crystal & symmetry & system & theory & result & experiment \\
\hline
2H-CdI$_2$ & - & - & r²SCAN+rVV10 & density 5.65 g/cm³; energy above competing phases -80 meV/atom; cohesive energy 2.12 eV/atom & density = 5.67 g/cm³ (α (C6)), cohesive energy = 126 kcal/mol (CdI2 type) \\
K$_2$SnTeO$_6$ & R3 & - & r2SCAN meta-GGA & density 4.51 g/cm³; energy above competing phases -25 meV/atom; cohesive energy 4.10 eV/atom & - \\
MgIr$_3$B$_4$ & P6$_3$/m & - & r2SCAN meta-GGA & density 12.64 g/cm³; cohesive energy 6.32 eV/atom; states at Fermi level 0.271 per eV per atom & - \\
Ni$_2$TlP$_2$ & I4/mmm & - & r2SCAN meta-GGA & density 6.98 g/cm³; energy above competing phases 109 meV/atom; cohesive energy 3.91 eV/atom; states at Fermi level 0.44 per eV per atom & - \\
inverse perovskite LiBaH$_3$ & - & - & r2SCAN meta-GGA & density 3.83 g/cm³; energy above competing phases -58 meV/atom; cohesive energy 2.75 eV/atom & density = 3.756 g/cm³ (perovskite, X-ray powder diffraction) \\
ThCoSi & P4/nmm & - & r²SCAN+rVV10 & density 9.38 g/cm³; cohesive energy 6.06 eV/atom; states at Fermi level 0.51 per eV per atom & - \\
BaLaY2In4 & P4/mmm & - & DFT (PBE) & density 6.22 g/cm³; energy above competing phases 7 meV/atom; cohesive energy 3.46 eV/atom; states at Fermi level 0.75 per eV per atom & - \\
BaMo4P3 & P4/mmm & - & DFT (PBE) & density 6.66 g/cm³; cohesive energy 5.09 eV/atom; states at Fermi level 0.96 per eV per atom & - \\
LiBaPd & P4/nmm & - & r2SCAN meta-GGA & density 5.32 g/cm³; energy above competing phases 6 meV/atom; cohesive energy 2.97 eV/atom; states at Fermi level 0.46 per eV per atom & - \\
Ti6Sn5 & P63/mmc & - & DFT-LDA & density 7.31 g/cm³; states at Fermi level 0.99 per eV per atom & - \\
glaserite-type K$_3$NaCr$_2$O$_8$ & - & - & r2SCAN meta-GGA & density 2.82 g/cm³; energy above competing phases -9 meV/atom; cohesive energy 4.52 eV/atom & density = 2.767 g/cm³ (hexagonal) \\
Na$_3$BaLaO$_4$ & P2$_1$/m & - & r2SCAN meta-GGA & density 4.39 g/cm³; energy above competing phases 67 meV/atom; cohesive energy 4.57 eV/atom & - \\
SrCu$_2$O$_2$ & I4$_1$/amd & non-spin-polarized & r²SCAN+rVV10 & density 5.71 g/cm³; cohesive energy 4.73 eV/atom & SrCu2O2 (I41/amd): density = 5.51 g/cm³ (single crystal, direct density measurement) \\
Pt$_6$Sn$_2$P & I4/mmm & - & r2SCAN meta-GGA & density 15.62 g/cm³; energy above competing phases 66 meV/atom; cohesive energy 5.29 eV/atom; states at Fermi level 0.24 per eV per atom & - \\
Ti$_3$As$_4$Se$_2$S$_4$ & P-3m1 & - & r2SCAN meta-GGA & density 4.14 g/cm³; energy above competing phases 0 meV/atom; cohesive energy 4.25 eV/atom; states at Fermi level 0.19 per eV per atom & - \\
AgTe & Fm-3m & - & r2SCAN meta-GGA & density 7.92 g/cm³; energy above competing phases 55 meV/atom; cohesive energy 2.59 eV/atom; states at Fermi level 0.52 per eV per atom & AgTe (empressite, Pnma): density = 7.61 g/cm³ (calculated from cell, X-ray) \\
YTiSi & P4/nmm & - & r2SCAN meta-GGA & density 4.41 g/cm³; cohesive energy 5.23 eV/atom; states at Fermi level 0.40 per eV per atom & - \\
K2YbI2Br2 & Pbam & no spin & r²SCAN+rVV10 & density 4.13 g/cm³; cohesive energy 3.29 eV/atom & - \\
AcRu$_2$ & P6$_3$/mmc & - & DFT (PBE) & density 11.74 g/cm³; cohesive energy 5.66 eV/atom; states at Fermi level 1.13 per eV per atom & - \\
CaSbO$_2$I & Cmcm & - & r2SCAN meta-GGA & density 5.17 g/cm³; cohesive energy 4.33 eV/atom & - \\
Na$_2$HfS$_3$ & C2/m & - & r2SCAN meta-GGA & density 4.28 g/cm³; energy above competing phases -182 meV/atom; cohesive energy 4.62 eV/atom & - \\
La3Mg3Ni2Au & P-6 & - & r2SCAN meta-GGA & density 6.36 g/cm³; energy above competing phases 9 meV/atom; cohesive energy 3.67 eV/atom; states at Fermi level 0.77 per eV per atom & - \\
CaOsIrSi2 & I-4m2 & - & r2SCAN meta-GGA & density 9.44 g/cm³; energy above competing phases -16 meV/atom; cohesive energy 6.15 eV/atom; states at Fermi level 0.51 per eV per atom & - \\
simple cubic Po & - & - & r²SCAN+rVV10 & density 9.51 g/cm³; energy above competing phases 24 meV/atom; cohesive energy 2.44 eV/atom; states at Fermi level 0.56 per eV per atom & density = 9.2 g/cm³ (298 K), cohesive energy = 34.5 kcal/mol (298 K) \\
In$_2$SiSe$_3$ & P-1 & - & r²SCAN+rVV10 & density 4.96 g/cm³; energy above competing phases 149 meV/atom; cohesive energy 3.47 eV/atom & - \\
high-temperature hexagonal BaAl$_2$O$_4$ & - & - & r²SCAN+rVV10 & density 4.11 g/cm³; cohesive energy 6.38 eV/atom & BaAl2O4 (P63): density = 3.99 g/cm³ \\
Tl4UO5 & I4/m & - & r2SCAN meta-GGA & density 9.59 g/cm³; energy above competing phases -9 meV/atom; cohesive energy 4.62 eV/atom & - \\
LiMg$_2$Si & Fm-3m & - & r2SCAN meta-GGA & density 1.96 g/cm³; energy above competing phases 190 meV/atom; cohesive energy 2.44 eV/atom; states at Fermi level 0.46 per eV per atom & - \\
CaPtF$_6$ & R-3 & - & r²SCAN+rVV10 & density 5.21 g/cm³; energy above competing phases -84 meV/atom; cohesive energy 4.31 eV/atom & density = 4.86 g/cm³ (LiSbF6 type, powder) \\
AcNi$_4$B & P6/mmm & - & r2SCAN meta-GGA & density 9.74 g/cm³; energy above competing phases 40 meV/atom; cohesive energy 4.99 eV/atom; states at Fermi level 0.41 per eV per atom & - \\
Mn$_2$FeTaO$_6$ & R3 & - & r²SCAN+U & density 6.59 g/cm³ & - \\
Cd2Nb2O7 & Fd-3m & - & r²SCAN+rVV10 & density 6.25 g/cm³; energy above competing phases 13 meV/atom; cohesive energy 5.68 eV/atom & density = 6.2 g/cm³ (cubic) \\